Q: What does G0W0 with spin-orbit coupling give for tetragonal Li2TeO4 (lithium tellurate) (P4122)?
A: The computed bandgap is 5.6 eV.

Q: What does r2SCAN+rVV10 give for orthorhombic ScMoB4 (Pbam)?
A: The net magnetization is 0.0 μ_B/atom.

Task: estimate the G₀W₀@r2SCAN (with r2SCAN's spin-orbit coupling added) result for Be3WN4 (I-42m).
Answer: computed direct QP gap (G₀W₀+SOC) 4.72 eV and computed offset of the smallest direct gap above the band gap in G0W0 with SOC 0.15 eV

Task: estimate the r2SCAN+U result for Ca7Cu8NiO16 (Amm2).
Answer: bulk elastic modulus 119 GPa